AgAlGeS4 [Pc]
functional: HSE06
calculated band gap: 3.29 eV

Ba8Ag2SnTe5 (barium silver tin telluride) [I4/mmm]
functional: r2SCAN+rVV10
formation energy from the elements: -1.36 eV per atom